- Sn at an Zr site in a-Ru50Zr50, average over sites: RPBE on r²SCAN geometries (remark: the same calculation in r2SCAN missed its lab check; a learned potential made the glass; only 1 site gave a value; sites were chosen for an easy hop of the host's atom) ΔE_a vs Zr self-diffusion, vacancy hop (barrier difference − binding) -0.23 eV